At the HSE06 level, a germanium vacancy (V_Ge) near the interface of SiO$_2$ with (001)-oriented Si$_{0.5}$Ge$_{0.5}$ biaxially strained to match silicon (6.4 angstroms inside the Si$_{0.5}$Ge$_{0.5}$ from interface 1, at a site with 2 Ge and 2 Si bonds) (remark: one site in one model) shows a net spin magnetic moment in charge state -3 of 1 μB, a shortest distance between neighboring atoms across the vacancy, Si-Ge, charge state -3 of 2.93 angstrom and a max. Hirshfeld spin per atom (Si, q = -3) of 0.22 μB.
According to HSE06, Sn on In's site with added F near the interface of amorphous HfO2 on amorphous In2O3 (6.6 Å into the amorphous In2O3 from interface 1) (remark: one site in one model; the passivant doesn't stay bonded at the defect) has a net spin magnetic moment in charge state +1 of 1 μB and a max. Hirshfeld spin per atom (O, q = +1) of 0.51 μB.
At the HSE06 level, interstitial H near the orthorhombic HfO$_2$(100)/amorphous SiO$_2$ interface (interface 2, 6.1 Å deep in orthorhombic HfO$_2$, binds 1 O when in charge state +1 and 2 Hf when in charge state -1) (remark: one site in one model; its depth differs with its charge) shows a net spin magnetic moment in charge state +1 of 0.00 μB, a nearest-neighbor distance of the H atom, to O, charge state +1 of 0.969 angstrom and an IAO-based partial atomic charge on H at total charge +1 of 0.36 e.
According to HSE06, Ga replacing As near the interface between an Al$_2$O$_3$ overlayer and In$_{0.5}$Ga$_{0.5}$As(110) (distance into In$_{0.5}$Ga$_{0.5}$As from interface 2 of 9.1 Å, interface 2 being the lower (110) face of In$_{0.5}$Ga$_{0.5}$As against Al$_2$O$_3$, neighbours 2 Ga + 2 In) (remark: one site in one model) has a net spin magnetic moment in charge state +2 of 0.00 μB, a distance from the Ga atom to its nearest bonded neighbour, Ga, charge state +2 of 2.452 angstrom and an IAO-based partial atomic charge on Ga at total charge +2 of 0.10 e.
According to HSE06, a vacant arsenic site near the boundary between the Al$_2$O$_3$ overlayer and gallium-terminated GaAs(001) (GaAs side of interface 1 (upper cation-terminated (001) face, against Al$_2$O$_3$), 4.7 Å deep, coordinated by 4 Ga) (remark: one site in one model) has a net spin magnetic moment in charge state 0 of 1 μB, a minimum Ga–Ga distance across the vacancy (q = 0) of 2.85 angstrom and a max. Hirshfeld spin per atom (Ga, q = 0) of 0.36 μB.
According to HSE06, an O vacancy with added 2 H near the interface of Al-doped HfO2/SiO2 on Si(001) (0.5 Å into the amorphous SiO2 from interface 2, the first interface of SiO2 with HfO2) (remark: one site in one model) has a net spin magnetic moment in charge state 0 of 0.00 μB.
At the HSE06 level, an O vacancy near the interface of amorphous La2O3 on amorphous SiO2 (4.1 Å into the amorphous La2O3 from interface 1, at a site bonded to 4 La) (remark: one site in one model) shows a net spin magnetic moment in charge state +2 of 0.00 μB and a minimum La–La distance across the vacancy (q = +2) of 4.13 angstrom.
According to HSE06, a Ga vacancy with added 3 H near the interface of Al2O3 on GaN(0001) (0.8 Å into the GaN from interface 1, the Ga face, (0001), of GaN against Al2O3) (remark: one site in one model; the defect moves or rebonds away from this site; its depth differs with its charge) has a net spin magnetic moment in charge state +5 of 1 μB and a max. Hirshfeld spin per atom (N, q = +5) of 0.56 μB.
According to HSE06, O_i near the SiO$_2$/Si(001) interface at a biaxial strain of ε = +1.5% (0.5 Å into the Si from interface 1, bonded to 2 Si at charge 0) (remark: one site in one model; the defect moves or rebonds away from this site) has a net spin magnetic moment in charge state 0 of 0.00 μB, a nearest-neighbor distance of the O atom, to Si, charge state 0 of 1.613 angstrom and an IAO-based partial atomic charge on O at total charge 0 of -0.90 e.
According to HSE06, H_i close to the Ge(001)–GeO$_2$ boundary (0.3 Å from interface 2 in a-GeO$_2$, bonded to 1 O for q = +1 and to 1 O for q = -1) (remark: one site in one model) has a net spin magnetic moment in charge state +1 of 0.00 μB, a nearest-neighbor distance of the H atom, to O, charge state +1 of 0.994 angstrom and an IAO-based partial atomic charge on H at total charge +1 of 0.40 e.
At the HSE06 level, boron replacing a dangling-bond silicon atom back-bonded to three silicon atoms close to the Si(001)–Al$_2$O$_3$ interface (at a depth of 0.9 Å in Si, measured from interface 1 between its upper (001) face and Al$_2$O$_3$) (remark: one site in one model) shows a net spin magnetic moment in charge state -1 of 1 μB, a nearest-neighbor distance of the B atom, to Si, charge state -1 of 2.002 angstrom, an IAO-based partial atomic charge on B at total charge -1 of -0.74 e and a max. Hirshfeld spin per atom (B, q = -1) of 0.37 μB.
At the HSE06 level, interstitial O near the orthorhombic Hf$_{0.5}$Zr$_{0.5}$O$_2$(100)/amorphous SiO$_2$ interface (1.6 Å into the orthorhombic Hf0.5Zr0.5O2 from interface 2, bonded to 2 Hf + 1 O + 1 Zr at charge +2, bonded to 1 Hf + 2 Zr at charge -2) (remark: one site in one model; the defect moves or rebonds away from this site) shows a net spin magnetic moment in charge state -2 of 0.00 μB, a nearest-neighbor distance of the O atom, to Hf, charge state -2 of 1.997 angstrom and an IAO-based partial atomic charge on O at total charge -2 of -0.74 e.
At the HSE06+D3(BJ) level, interstitial O near the interface of amorphous Al2O3 on monolayer MoS2 (0.2 Å into the monolayer MoS2 from interface 1, bonded to 1 S at charge 0, bonded to 1 Al + 1 S at charge -2) (remark: one site in one model) shows a net spin magnetic moment in charge state 0 of 0.00 μB, a nearest-neighbor distance of the O atom, to S, charge state 0 of 1.469 angstrom and an IAO-based partial atomic charge on O at total charge 0 of -0.82 e.
At the HSE06 level, free-standing 1T-SnS$_2$ monolayer with Ga replacing Sn beside a V_S (remark: such sites, shapes and spins missed their lab check) shows a spin magnetic moment per supercell, charge state 0 of 1 μB, a distance from Ga to the nearest S atom, charge state q = 0 of 2.31 angstrom, an atomic charge of Ga by Bader partitioning, total charge 0 of 1.37 e, a spin magnetic moment per supercell, charge state -1 of 0.0 μB, a distance from Ga to the nearest S atom, charge state q = -1 of 2.30 angstrom and an atomic charge of Ga by Bader partitioning, total charge -1 of 1.37 e.
According to HSE06, a near-interface V_C at SiO$_2$/4H-SiC(11-20) (in 4H-SiC, d = 5.3 Å from interface 1, site CN = 4 (Si)) (remark: one site in one model) has a net spin magnetic moment in charge state +1 of 1 μB, a minimum Si–Si distance across the vacancy (q = +1) of 3.00 angstrom and a max. Hirshfeld spin per atom (Si, q = +1) of 0.16 μB.
According to HSE06, Sn on Ga's site near the interface of amorphous SiO2 on amorphous InGaZnO4 (model 2) (3.9 Å into the amorphous InGaZnO4 from interface 1, at a site bonded to 4 O) (remark: one site in one model) has a net spin magnetic moment in charge state +1 of 0.00 μB, a nearest-neighbor distance of the Sn atom, to O, charge state +1 of 1.990 angstrom and an IAO-based partial atomic charge on Sn at total charge +1 of 1.75 e.
At the HSE06 level, an O vacancy with added NH near the interface of amorphous HfO$_2$ on amorphous Al$_2$O$_3$ (within non-crystalline Al$_2$O$_3$, 0.1 Å from interface no. 1) (remark: one site in one model; its depth differs with its charge) shows a net spin magnetic moment in charge state +3 of 1 μB and a max. Hirshfeld spin per atom (N, q = +3) of 0.64 μB.
According to HSE06, nitrogen interstitial close to the amorphous HfO$_2$/amorphous In$_3$GaZn$_2$O$_8$ interface (0.6 Å into the amorphous In3GaZn2O8 from interface 2, bonded to 2 O at charge +3, bonded to 2 Hf + 1 In + 1 O at charge -1) (remark: one site in one model) has a net spin magnetic moment in charge state +3 of 0.00 μB, a nearest-neighbor distance of the N atom, to O, charge state +3 of 1.233 angstrom and an IAO-based partial atomic charge on N at total charge +3 of 0.29 e.
At the HSE06 level, an N-vacancy center plus extra H in the near-interface region of the Si$_2$N$_2$O/Si(001) structure (in the silicon, 0.2 Å away from interface 1) (remark: one site in one model) shows a net spin magnetic moment in charge state +1 of 1 μB, a nearest-neighbor distance of the H atom, to Si, charge state +1 of 1.569 angstrom, an IAO-based partial atomic charge on H at total charge +1 of -0.18 e and a max. Hirshfeld spin per atom (Si, q = +1) of 0.48 μB.
At the HSE06 level, the H-decorated V_O near the interface between amorphous SiO$_2$ and the (-201) face of β-Ga$_2$O$_3$ (at a depth of 1.0 Å inside the β-Ga$_2$O$_3$, measured from interface 1) (remark: one site in one model; the passivant doesn't stay bonded at the defect; its depth differs with its charge) shows a net spin magnetic moment in charge state +1 of 0.00 μB, a nearest-neighbor distance of the H atom, to O, charge state +1 of 0.976 angstrom and an IAO-based partial atomic charge on H at total charge +1 of 0.40 e.
At the HSE06 level, an N vacancy with added Cl near the interface of SiO2 on GaN(1-100) (0.5 Å into the GaN from interface 1) (remark: one site in one model) shows a net spin magnetic moment in charge state +2 of 0.00 μB, a nearest-neighbor distance of the Cl atom, to Ga, charge state +2 of 2.269 angstrom and an IAO-based partial atomic charge on Cl at total charge +2 of 0.04 e.
At the HSE06 level, Ga on Al's site near the interface of amorphous Al2O3 on amorphous InGa3Zn2O8 (0.3 Å into the amorphous Al2O3 from interface 2, at a site bonded to 4 O) (remark: one site in one model) shows a net spin magnetic moment in charge state 0 of 0.00 μB, a nearest-neighbor distance of the Ga atom, to O, charge state 0 of 1.827 angstrom and an IAO-based partial atomic charge on Ga at total charge 0 of 1.15 e.
At the HSE06 level, Al on In's site near the interface of amorphous Al2O3 on amorphous In3GaZn2O8 (2.3 Å into the amorphous In3GaZn2O8 from interface 1, at a site bonded to 5 O) (remark: one site in one model) shows a net spin magnetic moment in charge state 0 of 0.00 μB, a nearest-neighbor distance of the Al atom, to O, charge state 0 of 1.798 angstrom and an IAO-based partial atomic charge on Al at total charge 0 of 1.19 e.
At the HSE06 level, interstitial H near the orthorhombic Hf$_{0.5}$Zr$_{0.5}$O$_2$(100)/amorphous Al$_2$O$_3$ interface (5.4 Å deep in the amorphous Al$_2$O$_3$ measured from interface #2, number of bonds: 1 to O for charge +1 e, 2 to Al for charge -1 e) (remark: one site in one model) shows a net spin magnetic moment in charge state 0 of 1 μB, an IAO-based partial atomic charge on H at total charge 0 of 0.08 e and a max. Hirshfeld spin per atom (H, q = 0) of 0.48 μB.
According to HSE06, a vacancy on a Si site near the interface of pseudomorphic Ge on (001) Si (2.1 Å on the Si side of interface 1, site bonded to 4 Si atoms) (remark: one site in one model) has a net spin magnetic moment in charge state -2 of 0.00 μB and a minimum Si–Si distance across the vacancy (q = -2) of 2.52 angstrom.
At the HSE06 level, an N vacancy with added H near the interface of Si3N4 on the polar faces of GaN (5.1 Å into the amorphous Si3N4 from interface 1, the Ga face, (0001), of GaN against Si3N4) (remark: one site in one model; the passivant doesn't stay bonded at the defect; its rebonding leaves an atom further out short of a bond; its depth differs with its charge) shows a net spin magnetic moment in charge state +2 of 0.00 μB, a nearest-neighbor distance of the H atom, to N, charge state +2 of 1.019 angstrom and an IAO-based partial atomic charge on H at total charge +2 of 0.31 e.
At the HSE06 level, an O vacancy near the SiO$_2$/Al$_{0.25}$Ga$_{0.75}$N interface, polar faces of Al$_{0.25}$Ga$_{0.75}$N (a-SiO$_2$, 5.6 Å from interface 1 on metal-polar Al$_{0.25}$Ga$_{0.75}$N(0001), site with 2 Si neighbours) (remark: one site in one model) shows a net spin magnetic moment in charge state 0 of 0.00 μB and a minimum Si–Si distance across the vacancy (q = 0) of 2.68 angstrom.
According to HSE06, Si_Ga near the Si$_3$N$_4$/Al$_{0.25}$Ga$_{0.75}$N polar-face interfaces (1.5 Å inside Al$_{0.25}$Ga$_{0.75}$N from its N-polar (000-1) interface with Si$_3$N$_4$ (interface 2), bonded to 4 N) (remark: one site in one model) has a net spin magnetic moment in charge state +1 of 0.00 μB, a nearest-neighbor distance of the Si atom, to N, charge state +1 of 1.694 angstrom and an IAO-based partial atomic charge on Si at total charge +1 of 1.44 e.
According to HSE06+D3(BJ), interstitial hydrogen near the interface between amorphous HfO$_2$ and monolayer WS$_2$ (ML WS$_2$, d = 0.4 Å from interface 1, coordinated by 1 O for q = +1 and by 1 Hf for q = -1) (remark: one site in one model; its depth differs with its charge) has a net spin magnetic moment in charge state -1 of 0.00 μB, a nearest-neighbor distance of the H atom, to Hf, charge state -1 of 1.916 angstrom and an IAO-based partial atomic charge on H at total charge -1 of -0.38 e.
According to HSE06, an O vacancy near the interface of SiO2 on relaxed Si0.25Ge0.75(001) (1.6 Å into the amorphous SiO2 from interface 2, at a site bonded to 2 Si) (remark: one site in one model) has a net spin magnetic moment in charge state +1 of 1 μB, a minimum Si–Si distance across the vacancy (q = +1) of 3.93 angstrom and a max. Hirshfeld spin per atom (Si, q = +1) of 0.54 μB.
At the rev-vdW-DF2 on r2SCAN+rVV10 geometries level, a single nitrogen atom on a suspended graphene membrane with one six-membered ring removed and the 6 pore-rim atoms replaced by oxygen (at the transition state for permeation) (remark: bonds of the sheet break open; the spin state depends on the k-mesh) shows a total magnetic moment of 0.00 μB.
According to HSE06, N_O with added H near the a-HfO$_2$/a-InGa$_3$Zn$_2$O$_8$ interface (within non-crystalline InGa$_3$Zn$_2$O$_8$, 0.6 Å from interface no. 1) (remark: one site in one model; the passivant doesn't stay bonded at the defect) has a net spin magnetic moment in charge state +2 of 0.00 μB.